Calculated properties

formula, system, theory, remark, "core-level S 2p3/2 binding energy (on a scale that puts the mean O 1s line of the amorphous Al2O3 at 531 eV, calibrated to one measured line of each element) [eV]"
amorphous Al2O3 on amorphous In3GaZn2O8, added S atom (bonded to 4 Al at 2.33 to 2.45 Å; 0.4 Å into the amorphous Al2O3 from the interface) at an O vacancy with added S (charge 0; 0.4 Å into the amorphous Al2O3 from the interface) in a stack, HSE06 ΔSCF, atoms' shifts narrowly missed their lab check; one small model of the interface; includes a wider rearrangement of the stack, 160.76